Computed values

compound, symmetry, system, theory, remark, result
Hf2TiS6, P-3m1, "(0001) biaxial strain, ε_∥ = +2%, ε_⊥ = 0", r²SCAN+D3(BJ), -, "energy relative to the unstrained cell 9.227 meV/atom; mean in-plane stress, positive in tension 3.333 GPa"
BiSb3S4Te2, Cm, +2% [010] uniaxial strain, r²SCAN+D3(BJ), -, "energy relative to the unstrained cell 2.486 meV/atom; uniaxial stress, positive in tension 1.420 GPa"
GaAlAsSb, R3m, +1.5% [11-20]/[0001] shear strain, PET-OMat-S (machine-learned potential), -, energy relative to the unstrained cell 0.557 meV/atom; shear stress 0.435 GPa
CsInBr2, R-3m, "(0001) biaxial strain, ε = +2.25%", mBEEF, -, "energy relative to the unstrained cell 2.157 meV/atom; mean in-plane stress, positive in tension 0.375 GPa"
K2HfH6, P-62m, "+1.5% biaxial strain in the (0001) plane, other dimensions held", r²SCAN, -, "energy relative to the unstrained cell 1.638 meV/atom; mean in-plane stress, positive in tension 1.351 GPa"
In2S3, Imm2, +2% [100] uniaxial strain, SevenNet-l3i5 (machine-learned potential), -, "energy relative to the unstrained cell 1.750 meV/atom; uniaxial stress, positive in tension 0.988 GPa"
In7P6Sb, R3m, +3% [1-100]/[11-20] shear strain, PET-OMAD-S (machine-learned potential), -, energy relative to the unstrained cell 2.066 meV/atom; shear stress 0.837 GPa
Hg2Zn3S2Te3, R3m, "(10-10) biaxial strain, ε = -1%", r²SCAN, -, "energy relative to the unstrained cell 1.382 meV/atom; mean in-plane stress, positive in tension -0.836 GPa"
CaNb2O6, C2/m, +1% biaxial strain in the (001) plane, vdW-DF, -, "energy relative to the unstrained cell 1.862 meV/atom; mean in-plane stress, positive in tension 1.879 GPa"
Mg4Mn4Si3Ge, I4mm, +0.5% [110] uniaxial strain, PET-OMat-S (machine-learned potential), not the ground state, "energy relative to the unstrained cell 0.117 meV/atom; uniaxial stress, positive in tension 0.463 GPa"
FrYSe2, R-3m, +1.6% uniaxial strain along [11-20], r²SCAN, -, "energy relative to the unstrained cell 1.442 meV/atom; uniaxial stress, positive in tension 0.857 GPa"
Ag4S3O3, P1, "(100) biaxial strain, ε = +1%", PBEsol, -, "energy relative to the unstrained cell 0.780 meV/atom; mean in-plane stress, positive in tension 0.774 GPa"